First-principles data

compound  symmetry  system  method  calculated E_gap [eV]
CoAg2Cu  R3m  (11-20) surface, 4.1 Å film  HSE  0.00
Fe3Ru5Co2Ni4  Amm2  -  BEEF-vdW  0.00